Relaxed structures from a DFT study of one HCl molecule on free-standing monolayer 1H-MoS2 with a hole of one ring (three Mo and three S columns)

They can include metastable forms, forms that only their symmetry keeps from distorting, and reference structures, such as a clean host or a free molecule. Many lattices were held, and may come from another functional. Learned potentials proposed many of the starting structures, and made any amorphous part.

A sheet (1 Cl, 1 H, 24 Mo and 48 S atoms, net moment 2 μB), relaxed in r2SCAN+rVV10:
74
Lattice="14.2902 8.2505 0 -14.2902 8.2505 0 0 0 17" pbc="T T F"
S -3.099 3.602 6.792
S -1.542 6.347 6.845
S -4.728 6.367 6.836
S 9.53 9.065 6.824
S 0.045 3.466 6.867
S 3.194 3.563 6.854
S 1.615 6.329 6.863
S -7.926 6.376 6.868
S 4.776 6.359 6.872
S 7.953 6.356 6.893
S -9.556 9.126 6.869
S -6.326 9.125 6.864
S -3.14 9.131 6.863
S 0.03 9.128 6.869
S 3.177 9.13 6.865
S 6.35 9.107 6.868
S -7.914 11.864 6.881
S -4.702 11.895 6.896
S -1.528 11.949 6.904
S 4.761 11.882 6.874
S 7.967 11.855 6.851
S 1.546 11.965 6.913
S 3.119 14.691 6.933
S 11.295 6.526 7.155
Mo 1.603 4.442 8.405
Mo -4.703 4.525 8.384
Mo -1.492 4.464 8.379
Mo 4.768 4.521 8.428
Mo -9.546 7.297 8.431
Mo -6.311 7.279 8.409
Mo -3.14 7.271 8.402
Mo 0.028 7.268 8.407
Mo 3.184 7.282 8.422
Mo 6.354 7.279 8.441
Mo -11.085 10.049 8.42
Mo -7.927 10.019 8.426
Mo -4.736 10.034 8.431
Mo -1.555 10.049 8.426
Mo 4.77 10.034 8.427
Mo 7.956 10.012 8.41
Mo 1.606 10.06 8.428
Mo 11.021 10.078 8.356
Mo -6.327 12.778 8.446
Mo 6.38 12.781 8.413
Mo 3.192 12.863 8.443
Mo 9.526 7.269 8.456
Mo -3.129 12.801 8.485
Mo -0.007 12.863 8.466
Cl -0.033 15.165 8.727
H -2.133 15.236 9.804
S 0.027 3.432 9.895
S -3.098 3.571 9.947
S -1.548 6.321 9.946
S 3.173 3.563 9.984
S -4.718 6.345 9.958
S 1.601 6.32 9.959
S -11.11 6.414 9.982
S -7.906 6.369 9.966
S 4.757 6.358 9.988
S 7.927 6.354 10.011
S -9.559 9.129 9.981
S -6.329 9.102 9.978
S -3.137 9.101 9.974
S 0.027 9.104 9.971
S 3.178 9.124 9.987
S 6.364 9.126 9.988
S 9.569 9.103 9.987
S -4.739 11.847 10.009
S -7.929 11.852 9.987
S -1.519 11.894 9.999
S 1.564 11.943 9.979
S 4.786 11.878 9.979
S 7.989 11.863 9.953
S -3.244 14.58 10.208

A sheet (1 Cl, 1 H, 24 Mo and 48 S atoms, net moment 2 μB), relaxed in r2SCAN+rVV10:
74
Lattice="14.2902 8.2505 0 -14.2902 8.2505 0 0 0 17" pbc="T T F"
S -3.186 3.652 6.847
S 3.107 3.695 6.783
S 6.334 3.697 6.846
S 1.549 6.442 6.837
S 4.736 6.459 6.83
S -9.52 9.156 6.82
S -0.037 3.56 6.855
S -6.37 3.705 6.875
S -7.946 6.45 6.889
S -1.607 6.424 6.857
S -4.766 6.452 6.866
S 7.936 6.469 6.865
S 11.188 6.537 6.942
S -6.339 9.201 6.864
S -3.166 9.228 6.864
S -0.022 9.225 6.869
S 3.146 9.226 6.86
S 6.332 9.218 6.859
S 9.562 9.216 6.865
S -4.748 11.978 6.875
S 1.535 12.045 6.91
S 4.707 11.991 6.896
S -1.534 12.063 6.921
S -11.293 6.621 7.164
Mo 3.277 1.92 8.348
Mo -3.199 1.889 8.416
Mo -1.594 4.534 8.397
Mo -7.954 4.621 8.443
Mo -4.759 4.613 8.421
Mo 1.5 4.556 8.369
Mo 4.711 4.617 8.376
Mo 7.918 4.624 8.411
Mo -6.344 7.373 8.436
Mo -3.175 7.376 8.417
Mo -0.019 7.361 8.402
Mo 3.148 7.364 8.396
Mo 6.318 7.371 8.404
Mo 9.553 7.391 8.432
Mo -7.948 10.106 8.405
Mo -4.761 10.128 8.425
Mo 1.564 10.141 8.427
Mo 4.744 10.127 8.428
Mo 7.934 10.112 8.422
Mo -1.597 10.154 8.431
Mo -9.516 7.362 8.456
Mo 3.137 12.894 8.491
Mo -3.184 12.958 8.45
Mo 0.017 12.955 8.478
Cl 0.045 15.252 8.767
H -12.14 7.08 9.823
S -0.019 3.521 9.884
S 3.105 3.663 9.938
S 6.307 3.705 9.948
S 1.556 6.412 9.938
S -6.351 3.695 9.983
S -3.164 3.654 9.976
S -7.914 6.448 10.007
S -4.748 6.449 9.981
S -1.592 6.41 9.952
S 4.724 6.435 9.952
S 7.91 6.463 9.964
S 11.111 6.507 9.99
S -9.561 9.199 9.981
S -6.357 9.219 9.983
S -3.171 9.215 9.986
S -0.018 9.194 9.97
S 3.147 9.19 9.971
S 6.337 9.194 9.974
S 9.565 9.223 9.978
S 4.751 11.937 10.009
S -4.781 11.971 9.981
S -1.557 12.034 9.987
S 1.531 11.982 10.006
S -11.027 6.42 10.217
